Computed values

With DFT-HSE06, we obtain for interstitial C near the interface of Al2O3 on 4H-SiC(0001) (1.7 Å into the 4H-SiC from interface 2, the C face, (000-1), of 4H-SiC against Al2O3, bonded to 2 C at charge +2, bonded to 2 C + 1 Si at charge -2) (remark: one site in one model; includes a wider rearrangement of the stack; the defect moves or rebonds away from this site; not converged with the cell's size; this method missed its lab check) a defect level (+2/0) above EV of 4H-SiC of 1.11 eV, a depth of the +2/0 charge transition level below the conduction band edge of 4H-SiC of 2.02 eV, a +2/0 CTL referenced to the VBM of amorphous Al2O3 of 3.59 eV, an EC − Et (+2/0, a-Al2O3) of 1.84 eV, a defect level (0/-1) above EV of 4H-SiC of 1.66 eV and a depth of the 0/-1 charge transition level below the conduction band edge of 4H-SiC of 1.47 eV. Calculations on a surface Al atom (bonded to 3 O, and to N of the adsorbate; 0.2 Å below the adsorbate-free surface's top heavy atom) beside intact adsorbed NH3 on bare a-Al2O3 surface (surface coverage 0.90 nm⁻²) with HSE06 ΔSCF on r2SCAN+rVV10 geometries (remark: one small patch, and a learned potential made the glass) yield an Al 2p3/2 core-level shift with respect to the substrate line of -0.62 eV. With DFT-r2SCAN, we obtain for an O atom (bonded to 3 In and 1 Ga; 3.15 Å from the defect) at an O vacancy holding two H (charge +2; as one H on metal and a hydroxyl; the missing O was bonded to 1 In, 1 Ga and 1 Zn; nearest metals Ga at 1.7 Å, In at 2.3 Å, Zn at 2.4 Å, In at 3.3 Å and Zn at 3.4 Å) in amorphous phase of In-Ga-Zn-O with 2:1:2 cation stoichiometry (remark: not checked against measurements; a learned potential made the glass; without the cell's charged background, about 0.2 eV higher per unit of positive charge; with the core hole its sign may differ) an O 1s binding energy shift in the initial-state approximation, relative to the O mean in the pristine film of 0.49 eV and an initial-state O 1s core-level binding energy shift relative to the same atom in the defect-free structure of 0.47 eV. Calculations on W substituting for Ni at the Σ3 (112)[1-10] symmetric tilt grain boundary in NiAl with the CsCl structure (1 solute atom per 0.80 nm²) with RPBE (remark: not checked against measurements) yield an E_seg,min (from a substitutional site in bulk NiAl, negative if bound) of -0.40 eV. Calculations on substitutional sulfur on the oxygen site complexed with an interstitial copper atom in baddeleyite-type HfO2 (charge 0, spin 1/2, on the O site with 3 Hf at a mean 2.08 Å, about C1 symmetry, nucleus: Hf with 7 O at 2.03 to 2.29 Å, 4.4 Å from the atom with the most spin) with DD-PBE0 on HSE06 geometries (remark: hardly checked against measurements for such a metal; this charge is never the stable one; the orbital term is left out, and may be large; the isotropic part lacks core polarization) yield an A_iso(¹⁷⁷Hf) of 42.6 MHz and a ¹⁷⁷Hf dipolar HFC A_dip (A∥ = A_iso + 2A_dip) of 1.23 MHz. With r2SCAN+rVV10, we obtain for the reaction O-H* + O-Y(OH)2* → (O)2Y(OH)* + H2O (condensation; following O-H* + YCp3 → O-Y(C5H5)2* + CpH and then O-Y(C5H5)2* + H2O → O-Y(C5H5)(OH)* + CpH and then O-Y(C5H5)(OH)* + H2O → O-Y(OH)2* + CpH; the grafted Y is bonded to two O and one OH of the surface) on amorphous SiO2 with 4.1 OH per nm² (1.45 nm² cell) (remark: not checked against measurements; a surface group had already gained or lost an atom, unlike in the equation; may be largely strain; one patch of a glass that a learned potential made; the starting fragment isn't quite the equation's) a forward barrier relative to the initial state of the path of 0.12 eV, an activation barrier for the reverse reaction, starting from the adsorbed products of 0.25 eV and an overall energy barrier including desorption (largest rise from any state to a subsequent one) of 0.98 eV. Calculations on the Ag-decorated bcc Mo Σ11(332)[1-10] symmetric tilt GB (sitting substitutionally on Mo positions, solute excess counted as 4.3 solute atoms per nm²) with r2SCAN + Landauer transport (remark: this method missed its lab check on pure metals' clean boundaries; may not be converged) yield an increase in resistance-area product over the clean boundary of 0.283 fΩ m², an ASR (area-specific resistance) of 1.20 fΩ m², a mean electron reflection probability of 59.1 % and a G/A (Landauer) of 0.4931 ×10¹⁵ S/m². With HSE06 ΔSCF, we obtain for an O atom (bonded to 1 H at 0.96 Å, 1 Ga at 2.07 Å, 1 In at 2.21 Å and 1 Zn at 2.29 Å; bonded to the added H; 0.9 Å into the amorphous InGaZnO4 from the interface) at an O vacancy with added H (charge +3; 0.4 Å into the amorphous InGaZnO4 from the interface) in a stack of amorphous Al2O3 on amorphous InGaZnO4 (remark: atoms' shifts narrowly missed their lab check; one small model of the interface; includes a wider rearrangement of the stack; an unsure alignment; atoms move off their sites; the passivant doesn't stay bonded at the defect) an O 1s chemical shift from the average binding energy in the bulk-like region of the amorphous InGaZnO4 in the absence of the defect of 2.27 eV. Calculations on the dissociation of adsorbed N2H4 into adsorbed NH2NH and H on F-precovered Ir(211) (12.8 F atoms per nm²) (cell cross-section 1.09 nm^2) with harmonic transition-state theory on rev-vdW-DF2 (remark: this method missed its lab check on clean surfaces' barriers; any barrier to entering the layer is left out) yield a log10(reaction probability per collision from the gas) at 300 °C, site blocking by the layer ignored of 0.0. Calculations on Zn2SnO4 (P4122) with 6.25% of the Zn sites occupied by Hf (1.5×10²¹ cm⁻³) (neutral dopants periodically arranged on sites of symmetry 2 with 6-fold oxygen coordination, undoped lattice constants from r2SCAN, SOC omitted) with TASK on r2SCAN geometries (remark: not checked against measurements; another form is close in energy, and other methods may prefer it) yield a mean energy Ed − Ev of the Hf-derived d level within the conduction band of 6.25 eV, an energy above the valence band edge of the bottom of the conduction-band Hf d level of 5.43 eV, an energy above the valence band edge of the top of the Hf d level in the conduction band of 6.83 eV, an electron occupancy of the resonant Hf d level in the CB of 0.0 % and a Hf-projected weight of the Hf d resonance in the conduction band of 37 %. With r2SCAN+rVV10, we obtain for an MFM capacitor at 0 V (ferroelectric: Pca21 Hf0.5Zr0.5O2 (111), both electrodes: Rh (111)) (6 cation planes thick, ordered alloy, fcc Rh strained to fit the film, abrupt single-domain model, polarization counted from cubic fluorite, with 1/2 O removed and 1/2 F added for each outermost cation at its top interface, polarized away from the top interface) (remark: not checked against measurements; includes any change in the interface's reconstruction) an energy change from the stoichiometric interface (relative to O2 and F2 at 0 K, uncorrected) of -0.45 eV per O replaced. With HSE06 on r2SCAN+rVV10 geometries, we obtain for La/W co-doped tetragonal Hf0.5Zr0.5O2 (P42/nmc) with 12.5% La and 6.25% W on the cation sites (fully relaxed, single Hf13Zr13La4W2O64 SQS) (remark: not checked against measurements; the tetragonal cell is distorted, and is tetragonal only on average) a computed bandgap energy (counting any defect levels) of 4.4 eV. Calculations on interstitial H (charge +1; 0.5 Å into the amorphous SiO2 from the interface; nearest its centre are H at 0.0 Å, O at 1.0 Å and O at 2.2 Å) in a stack of monoclinic HfO2(001) slab supported on non-crystalline SiO2 with PBEsol on HSE06 geometries (remark: atoms' shifts narrowly missed their lab check; one small model of the interface) yield an initial-state O 1s XPS shift produced by the defect at a single atomic site 1.0 Å from its center of 1.85 eV, an initial-state O 1s XPS shift produced by the defect at a single atomic site 2.2 Å from its center of 0.55 eV, an initial-state O 1s XPS shift produced by the defect at a single atomic site 2.4 Å from its center of 0.54 eV, an initial-state O 1s XPS shift produced by the defect at a single atomic site 2.5 Å from its center of 0.30 eV, an initial-state Hf 4f XPS shift produced by the defect at a single atomic site 2.7 Å from its center of 0.93 eV and an initial-state O 1s XPS shift produced by the defect at a single atomic site 2.7 Å from its center of 0.50 eV. Calculations on substitutional boron on the gallium site in β-Ga2O3 (4i lattice site, nearest-neighbour shell of 4 O atoms, mean separation 1.85 Å) with DD-RSH-CAM yield a Δr(B) from the lattice site, q = +1 of 0.67 Å. With HSE06 ΔSCF on r2SCAN+rVV10 geometries, we obtain for a C atom (bonded to 3 H and Al, and to Al of the surface; one of 2 alike) of intact adsorbed AlMe3 on AlN(0001) with a 3:4 ratio of adsorbed F to top-layer Al (surface coverage 1.00 nm⁻²) (remark: not checked against measurements; the slab has an unscreened polarization field; a bond of the surface opens) a C 1s core-level shift with respect to C bound to 3 H and Al in gaseous TMA of 0.67 eV. Calculations on zinc and titanium co-doped zinc blende Al0.75Sc0.25N, 8.33 at.% Zn and 8.33 at.% Ti on the cation sublattice (fully relaxed, single Al28Sc12Ti4Zn4N48 SQS) with HSE06 on r2SCAN+rVV10 geometries (remark: not checked against measurements) yield a ΔE_VBM with respect to the wurtzite phase (aligned at anion sites) of 0.00 eV and a shift of the conduction band minimum from its wurtzite-phase value, referenced to the anions of 0.07 eV. Calculations on substitutional antimony on the gallium site in wurtzite GaN [P6_3mc] (defect charge +1, spin moment 1 μB, 1×10²⁰ defects per cm³, phonon-electron scattering not included) with r2SCAN + T-matrix and Boltzmann transport (remark: this method missed its lab check on dopants that give free carriers; the defect's scattering is probably a little low; leaves out scattering by the defect's spin or reorientation) yield a κ_lat perpendicular to c at 300 K of 65.9 W/m·K and a κL ∥ c at 300 K of 68.8 W/m·K. Calculations on Hg on C's site in C [Fd-3m] (charge +1, spin 3/2, about Td symmetry, nucleus: Hg with 4 C at 1.94 Å, part of the defect, 1.94 Å from the atom with the most spin) with DFT-HSE06 yield an integrated spin magnetization in the atom's Voronoi volume of 0.380 electrons, a Ns↑ − Ns↓ in the atom's PAW sphere of -0.036 electrons, a p-orbital spin population in the atom's PAW sphere of 0.425 electrons and an atomic d spin population ρd (PAW sphere) of 0.184 electrons. With PBEsol ΔSCF on HSE06 geometries, we obtain for an N atom (bonded to 2 Si at 1.66 to 1.67 Å with an angle of 128°; 2.5 Å from the defect's centre; 0.3 Å into the amorphous Si3N4 from the interface) at interstitial H (charge -1; 0.8 Å into the Si from the interface) in a stack of Si(001)–Si3N4 interface (remark: atoms' shifts narrowly missed their lab check; one small model of the interface) a N 1s chemical shift from the average binding energy in the bulk-like region of the amorphous Si3N4 in the absence of the defect of -2.27 eV, a nitrogen 1s chemical shift excluding final-state screening, referred to the average photoemission line inside the amorphous Si3N4 film without the defect of -1.68 eV and a final-state contribution to the N 1s core-level shift relative to the mean line inside defect-free amorphous Si3N4 of -0.59 eV. Calculations on monoclinic (P21/c) Hf0.75Zr0.25O2 with Ge on 6.25% of the cation sites (stress-free, one quasi-random Hf23Zr7Ge2O64 cell) with DFT-HSE06 (remark: not checked against measurements) yield a shortest pseudocubic lattice parameter of 5.114 Å, a length of the middle pseudocubic axis of 5.129 Å and a longest pseudocubic axis of 5.333 Å. With r2SCAN+rVV10, we obtain for one He atom in vitreous Y2O3 (at one cell's bottleneck, in a ring of 3 Y and 3 O atoms, centred 1.68 Å from the nearest atom of the undisturbed glass, closest contact He to O 2.08 Å) (remark: not checked against measurements; a learned potential made the glass; bonds of the glass change) an activation energy for permeation, from the gas phase to the top of the easiest path through the glass of 1.43 eV, a diffusion activation energy ED (maximum along the most favourable pathway through the glass, measured from the most stable site) of 1.28 eV and a ZPE-corrected minus uncorrected permeation barrier of 0.09 eV. With RPBE on rescaled r2SCAN geometries, we obtain for a free-standing 1.09 nm thick (001) film of HfSi2 [Cmcm] (number of atomic layers N = 6) (remark: not checked against measurements) a formation energy per atom relative to the parent bulk crystal at 0 K of 0.246 eV per atom and an energy relative to bulk, normalised to the nominal surface area (T = 0 K) of 1.30 J m-2. Calculations on Co impurity at the coincidence interface of (111)-oriented Ir and (0001)-oriented Ti (substitution on the most open Ir site at one solute atom per 1.02 nm², 16:13 surface-cell supercell, twisted 13.9°, Ti strained by 2.7% and 2.7%) with DFT-r2SCAN (remark: not checked against measurements; an idealized interface, with no sites tried inside the Ti; the interface's composition is only metastable; a lower structure may exist) yield a dopant or impurity segregation energy, bulk Ir substitutional site as zero (negative if trapped) of 0.39 eV. Calculations on a free-standing 1.36 nm diameter [010] nanowire of PdSi [Pnma] (34 atoms per repeat, as Pd17Si17) with PBEsol on rescaled r2SCAN geometries (remark: this method missed its lab check on elements' work functions) yield a WF of 4.83 eV. Calculations on gaseous Cu(nacnac)(CO) (name: carbonyl(N,N'-dimethyl-2,4-pentanediiminato)copper) with G0W0@ωB97X-D3(BJ)//ωB97X-D3(BJ) (remark: not checked against measurements) yield an EB of occupied level 1 (numbered from the HOMO, degenerate levels grouped) of 6.9 eV, an EB of occupied level 2 (numbered from the HOMO, degenerate levels grouped) of 7.9 eV, an EB of occupied level 3 (numbered from the HOMO, degenerate levels grouped) of 9.0 eV, an EB of occupied level 4 (numbered from the HOMO, degenerate levels grouped) of 9.1 eV, an EB of occupied level 5 (numbered from the HOMO, degenerate levels grouped) of 9.4 eV and an EB of occupied level 6 (numbered from the HOMO, degenerate levels grouped) of 9.8 eV. With RPBE, we obtain for a dangling bond on an As atom bonded to two Ga and one As, near the interface of Al2O3 deposited on the As-terminated GaAs(001) surface (1.6 Å into the GaAs from interface 2, the lower As-terminated (001) face of GaAs against Al2O3, total charge 0, reaction: among the atoms of As-H + HF, a step that breaks As-H, As-H, Ga-As and Al-F and forms As-As, As-H, Ga-H, Al-F, O-Al and Al-F) (remark: one path at one site in one model; an end point may not be fully relaxed; the path dips below its start; not checked against measurements) a ΔE = E_final − E_initial of 0.51 eV. Calculations on substitutional ruthenium on the zinc site in wurtzite ZnO [P6_3mc] (spin state with total moment 0 μB for defect charge +2 and 1 μB for defect charge +1, metastable form of the defect at charge +1) with HISS + one-dimensional multiphonon theory with HSE06 coupling (remark: a lower electronic state was found; such values missed their lab check badly, and real capture can be far faster) yield a hole trapping cross-section at 300 K, direct multiphonon mechanism, trap charge +1 before capture of 8.2e-20 cm². Calculations on the gas-phase ligand exchange Nb(CH3)3Cl2 + Zn(C2H5)2 → Nb(C2H5)(CH3)2Cl2 + Zn(C2H5)(CH3) with ωB97X-D3(BJ) yield an entropy change from separated reactants to the transition state on the singlet potential energy surface at 298 K and 1 bar of -215.4 J/(mol K) and a ZPE contribution to ΔH‡ relative to the separated reactants on the singlet surface of 7.6 kJ/mol. Calculations on Al replacing Zr near the interface of an amorphous ZrO2 layer on amorphous Al2O3 (layer: amorphous ZrO2, distance from interface 1: 1.3 Å, bonded atoms: 7 O) with DFT-r2SCAN (remark: one site in one model; shallow levels aren't counted) yield a preferred charge state for a Fermi level at the valence band top of amorphous ZrO2 of 2 e and a defect charge state with the Fermi level at the conduction band edge of amorphous ZrO2 of -1 e. Calculations on the etch step (*Ge)(*Si)SiCl2 + Cl2(g) → (*Ge)SiCl3 + *SiCl (Cl2 breaking the Si-Si back bond; once the site has reacted with 1 Cl2; Ge in place of one of the site's Si neighbours) on Cl-Si(100) surface (2×1, 1 Cl on each dimer atom) (supercell cross-section 1.18 nm²) with r2SCAN+rVV10 (remark: includes the strain of a crowded layer; its k-points omit Γ, so the gap may be too wide) yield a slab valence band maximum (VBM) including surface states, relative to vacuum, before reaction of -6.11 eV, a lowest unoccupied orbital energy of the initial slab on the absolute vacuum scale of -4.62 eV, an E_HOMO of the reacted slab (E_vac = 0, any gas product removed) of -6.19 eV and a slab LUMO energy vs. vacuum after reaction, with any gas-phase product removed of -4.55 eV. With PBEsol ΔSCF on r2SCAN+rVV10 geometries, we obtain for a Cl atom (bonded to 3 Co of the surface; one of 2 alike) of reacted WCl6 (split into Cl4W (on Co) and 2 × Cl (on Co)) on adsorbate-free Co(0001) (surface coverage 1.19 nm⁻²) (remark: not checked against measurements; other products may be lower) a ΔBE(Cl 2p3/2) vs. Cl bonded to W in WCl6(g) (adsorbate-free surface work function Φ added) of -1.91 eV. Calculations on the reaction N-AlEt2* + NH3 + NH3 → N-AlEt(NH2)* + C2H6 + NH3 (co-reactant's ligand exchange; following N-H* + AlEt3 → N-AlEt2* + C2H6; the grafted Al is bonded to one N and two NH2 of the surface) on (0001) surface of β-Si3N4 covered with NH2 (6.0 nm⁻²) and NH (6.0 nm⁻²) (slab area 1.50 nm² per cell) with r2SCAN+rVV10 (remark: not checked against measurements; includes a rearrangement of the surface; other bonds change too) yield a ΔE_coads, both molecules before reaction, negative if bound of -1.30 eV.